Simulation summary

Compound & Case & Functional & Remark & Wave number (harmonic) [1/cm] \\
\hline
α-cristobalite SiO$_2$(101) with a single-silanol density of 4.9 nm⁻² & band of the Si-O stretch of OH bonded to Si (mixed with the bend of OH bonded to Si; motion of the slab's own bonds; one mode per cell) at the reacting site before the step Hf-O-H* + Ti(OMe)4 → Hf-O-Ti(OMe)3* + MeOH (earlier: HfCl4 binds at O-H and loses Cl as HCl, then H2O replaces the grafted group's Cl with OH, releasing HCl (three times)), simulation cell of 1.6 nm² & DFT (PBEsol) & such values missed their lab check in r2SCAN+rVV10 & 940 \\
Si(001)-2×1 surface without adsorbates & band of the Sn-B stretch of BH2 bonded to Si and Sn (one mode per cell) at the reacting site after the step BH3(g) → BH2* + H* (at the two atoms of one dimer (bare Si and bare Sn)), simulation cell of 2.4 nm² & rev-vdW-DF2 & the product may have lower forms & 430 \\